{"compound": "beta-Ga2O3", "space_group": "C2/m", "system": "Ge on Ga's site, tetrahedral Ga site, charge +1, no free-carrier scattering, 1e20 defects/cm³, averaged over directions", "method": "PBEsol (partly with r2SCAN force constants) + T-matrix and Boltzmann transport", "remark": "the same calculation in r2SCAN missed its lab check on dopants that give free carriers; the defect's scattering is probably a little low", "lattice thermal conductivity at room temperature with a boundary scattering length of 20 nm [W m⁻¹ K⁻¹]": 5.66, "lattice thermal conductivity at room temperature with a boundary scattering length of 100 nm [W m⁻¹ K⁻¹]": 9.21, "lattice thermal conductivity at room temperature with a boundary scattering length of 1000 nm [W m⁻¹ K⁻¹]": 13.8}
{"compound": "cubic BAs", "system": "point defect P_B, charge q = 0, n_def = 1×10²⁰ cm⁻³", "method": "r2SCAN + T-matrix and Boltzmann transport", "remark": "this method missed its lab check; rough, as its electronic state depends on the k-points", "lattice thermal conductivity at room temperature with a boundary scattering length of 20 nm [W m⁻¹ K⁻¹]": 17.0, "lattice thermal conductivity at room temperature with a boundary scattering length of 100 nm [W m⁻¹ K⁻¹]": 38.7, "lattice thermal conductivity at room temperature with a boundary scattering length of 1000 nm [W m⁻¹ K⁻¹]": 60.6}